Calculated properties

monoclinic HfO2, V_{O}-Sr_{Hf} pair, on the O site with 3 Hf neighbours at a mean 2.08 Å, net spin 1 μB at charge -1 and 0 μB at charge -2 | HSE06 (remark: such barriers missed their lab check, and real ones can be far lower) | classical thermal barrier for electron capture from the 1D configuration-coordinate model, starting charge state -1 0.01 eV | Marcus barrier for electron capture in charge state -1 0.01 eV
InGaZnO4 (P2/m), Mg on Zn's site next to a vacancy of Zn, with its cations ordered, net spin 1 μB at charge +1 and 0 μB at charge 0 | DD-r2SCAN (remark: one charge is never the lowest (negative U); from an extrapolated curve; such barriers missed their lab check, and real ones can be far lower) | ΔEb for hole capture, q = 0 (classical, from potential energy curves along the configuration coordinate) 0.05 eV